First-principles data

With RPBE, we obtain for an isolated Pd adatom on Mo(110) (remark: the same calculation in r2SCAN+rVV10 missed its lab check on barriers) a hopping diffusion barrier in the easiest direction of 0.390 eV.

Calculations on a single adatom of Ru on Cu(100) with one quarter of its top-layer sites taken by Zr with PBEsol (remark: not checked against measurements; the adatom is metastable, as it's lower once it enters or rearranges the surface; it may sink or react before it hops; probably depends on the cell's size; the added element's arrangement is assumed) yield a hopping diffusion barrier in the easiest direction of 0.549 eV and a barrier for exchange with a surface atom of 0.021 eV.

With r²SCAN+rVV10, we obtain for a single H adatom on bare rutile TiO2(110) (remark: this method missed its lab check on barriers; may depend on the cell and k-mesh; depends on the slab's thickness) a hopping diffusion barrier in the easiest direction of 1.180 eV and a hopping diffusion barrier in the second easiest direction of 2.336 eV.

Calculations on an isolated Mo adatom on 2 ML of pseudomorphic Pd on Ru(0001) with PBEsol (remark: not checked against measurements; functionals disagree on its spin; the added element's arrangement is assumed) yield a hopping diffusion barrier in the easiest direction of 0.059 eV.